Simulation summary

P-site Os (OsP) in MoP (molybdenum phosphide) (space group P-6m2, no. 187) (chemical-potential range limited by precipitation of the pure elements or by vacancies forming spontaneously, without other compounds as competing phases) was studied in RPBE on r2SCAN geometries (remark: not checked against measurements), where its Os impurity formation energy in the Mo-rich limit, referenced to bulk Os equals 3.42 eV and its Os impurity formation energy in the P-rich limit, referenced to bulk Os equals 4.67 eV.
Within RPBE on r2SCAN geometries, Si-site Ni (NiSi) in IrSi (iridium monosilicide) (space group Pnma, no. 62) (remark: not checked against measurements) is found to have a dissolution energy of Ni with elemental bulk Ni and Si as reference states of 2.60 eV.
Y-site Rh (RhY) in YAl3N4 (space group Cm, no. 8) (ordered alloy) was studied in r2SCAN with HSE06 band edges (remark: a charge may not be stable), where its lowest stable defect charge state equals -3 e.
Within DD-PBE0 on HSE06 geometries, the Ca–C complex (CaHf–CO) in monoclinic hafnia (space group P21/c, no. 14) (charge -1, spin 1/2, on the O site with 3 Hf at a mean 2.08 Å, about C1 symmetry, nucleus: Hf with 6 O at 2.03 to 2.28 Å and 1 C at 2.22 Å, 2.22 Å from the atom with the most spin) (remark: the isotropic part lacks core polarization) is found to have an A_iso(¹⁷⁷Hf) of -19.4 MHz and a dipolar ¹⁷⁷Hf hyperfine coupling constant T (A∥ = a_iso + 2T) of 1.37 MHz.
An interstitial Pt atom (Pt_{i}) in sphalerite zinc telluride (best-case growth conditions for incorporation, μ_Pt = -0.55 eV with the elemental standard state as zero) was studied in r2SCAN+rVV10 with HSE06 band edges (remark: a lower state may be missing; the defect may not keep this charge in a larger cell; not checked against measurements), where its defect formation energy at the valence band maximum (q = +3) equals 2.68 eV and its defect formation energy at the valence band maximum (q = +2) equals 2.21 eV.
Within CCSD(T)//ωB97X-D3(BJ), the gas-phase dissociative electron attachment e⁻ + SePhCl → SePh + Cl⁻ (remark: not checked against measurements) is found to have a minimum energy thermochemically required for the reaction at 0 K of -1.05 eV.
An unsupported 0.44-nm-thick nanosheet with (110) faces, made of Ru2Al3 (space group I4/mmm, no. 139) (thickness of 2 atomic planes) was studied in r2SCAN (remark: magnetic here, unlike the bulk, perhaps spuriously; functionals differ widely on its moments), where its maximum atomic magnetic moment equals 0.37 μB, its algebraically smallest magnetic moment on any atom (largest moment defined as positive) equals -0.01 μB and its summed site magnetic moments Σm_i per 10-atom cell equals 1.46 μB.
the decomposition of *IrCl(CO)3 to *IrCl(CO)2 and *CO on NH-modified Ir(111) (NH coverage 5.8 nm⁻²) (surface cell area 1.03 nm²) was studied in r2SCAN+rVV10//rev-vdW-DF2 (remark: the same calculation in rev-vdW-DF2 missed its lab check on clean surfaces' barriers; the layer rearranges into a higher form than its reference, and a lower one may exist), where its apparent activation energy relative to the gas-phase reactant equals -3.13 eV and its transition-state energy relative to that on the clean surface, both referenced to the gas phase equals 0.80 eV.
initially unpassivated GaN(10-10) with chlorine adsorbed to an areal density of 6.1 atoms/nm² (0.99 nm² surface cell) was studied in r2SCAN+rVV10 (remark: a rebuilt layer, which a real surface needn't reach; from a provisional projection), where its mean Cl-Ga ICOHP for added Cl bonded to 2 Ga equals -4.21 eV and its ICOBI-derived mean bond order of Cl–Ga bonds formed by added Cl having 2 Ga in the first coordination shell equals 0.54.
Within LC-ωPBE-D3(BJ)/SMD//B3LYP-D4, the aqueous cleavage of the B-O bond of BF2-OSi(OH)3 (a cluster model of borosilicate glass) by HF with H3PO4 (3 further explicit waters, etchant at 1 mol/L, its parts already together, associative path) (remark: this method missed its lab check) is found to have a ΔG(separated reactants → reactant complex) at 25 °C of 17.1 kJ/mol, a relative Gibbs energy of intermediate 1 (adduct, 25 °C, separated reactants = 0) of -44.5 kJ/mol, a relative Gibbs energy of the adduct INT2 (25 °C, separated reactants as zero) of -26.5 kJ/mol and a Gibbs free energy change from the separated reactants to the product complex at 25 °C of -34.7 kJ/mol.
Within optB88-vdW//rev-vdW-DF2, MoO2Br2* dissociation into MoO2Br* and Br* on Si-terminated Mo3Si(110) with 11.8 preadsorbed O atoms per nm² (surface cell area 1.35 nm²) (remark: the same calculation in rev-vdW-DF2 missed its lab check on clean surfaces' barriers; the layer has a lower arrangement that the search missed; the saddle has no imaginary mode on a rigid slab; the surface itself rearranges; the layer rearranges into a higher form than its reference, and a lower one may exist) is found to have a transition-state energy relative to that on the clean surface, both referenced to the gas phase of 0.85 eV.
gaseous Ir(C5Me5)(C2H4) (name: (ethylene)(pentamethylcyclopentadienyl)iridium) was studied in binary-encounter-Bethe (BEB) theory on G0W0 levels//ωB97X-D3(BJ) (remark: not checked against measurements), where its total electron-impact ionization cross section at 50 eV equals 40.7 Å², its total electron-impact ionization cross section at 70 eV equals 42.2 Å², its total electron-impact ionization cross section at 100 eV equals 40.5 Å², its total electron-impact ionization cross section at 200 eV equals 31.6 Å², its total electron-impact ionization cross section at 500 eV equals 18.3 Å² and its total electron-impact ionization cross section at 1000 eV equals 11.1 Å².
Within r2SCAN with a full core hole, an O atom (neighbours Ga at 1.88 Å (which has 4 O), Zn at 2.06 Å (4 O), Zn at 2.09 Å (4 O), In at 2.17 Å (5 O); 2.38 Å from the defect) at an O vacancy (charge +2; the missing O was bonded to 1 Ga and 3 Zn; nearest metals Zn at 2.2 Å, Ga at 2.3 Å, Zn at 2.5 Å, Zn at 2.6 Å and Ga at 3.1 Å) in In-Ga-Zn oxide (amorphous, 1:3:6 metal atomic ratio) (remark: such values missed their lab check; a learned potential made the glass; includes a lasting rearrangement of the glass) is found to have an O K-edge absorption onset shift relative to the same atom without the defect of 0.17 eV and an O K-edge absorption centroid shift relative to the same atom without the defect of -0.32 eV.
Te on As's site in cubic BAs (space group F-43m) (with the pure elements as reservoirs) was studied in r2SCAN with HSE06 band edges (remark: not checked against measurements), where its defect formation enthalpy with the Fermi energy at midgap equals 2.28 eV and its ground-state defect charge for E_F − E_V = E_g/2 equals 1 e.
Within optB86b-vdW on r2SCAN geometries, Ca impurity in TiB2 (titanium diboride) (space group P6/mmm, no. 191) (chemical-potential range limited by precipitation of the pure elements or by vacancies forming spontaneously, without other compounds as competing phases) (remark: the same calculation in r2SCAN missed its lab check; may not be converged with the cell's size; this route is in doubt) is found to have an activation energy for Ti-vacancy-mediated diffusion at equilibrium under Ti-rich conditions, referenced to the most stable site of 11.26 eV and an equilibrium activation energy for diffusion by the Ti vacancy mechanism, relative to its most stable site (B-rich limit) of 7.97 eV.
The Ca–B complex (CaAl–BAl) in wurtzite aluminum nitride (charge 0, spin 1/2, about Cs symmetry, nucleus: B with 3 N at 1.44 to 1.54 Å, part of the defect, 2.84 Å from the atom with the most spin) was studied in DD-PBE0 on HSE06 geometries, where its a_iso(¹¹B) equals 0.46 MHz, its axial part b of the boron-11 hyperfine tensor (where A∥ = a + 2b) equals 0.57 MHz, its boron-11 quadrupole coupling constant (QCC) equals 3.41 MHz and its Voronoi spin population of the atom equals -0.001 electrons.